Compound  Space group  measured  Functional  B0 [GPa]
AgRbSe4  P212121  -  r²SCAN+rVV10  20
Al3ZnHf2  R-3m  -  r²SCAN  128
Pd  Fm-3m  bulk modulus 187 GPa (fcc, 298 K, annealed)  r²SCAN+rVV10  196
In2HgS4 thiospinel  -  -  r²SCAN  72
HfCuTlS3  Cmcm  -  r²SCAN+rVV10  52
Al2Mg2Se4S  P-3m1  -  r²SCAN+rVV10  41
alpha-Si3N4  -  bulk modulus 248 GPa (α, polycrystal)  r²SCAN+rVV10  241
ZnAuMg  Cmcm  -  r²SCAN+rVV10  88
Pd2Y5Te2  Cmce  -  r²SCAN  63
Fe3ReZr2  R-3m  -  r²SCAN  159
Bi2Pt  P31m  -  r²SCAN+rVV10  55
Ni3Fe2  Cmmm  -  r²SCAN  199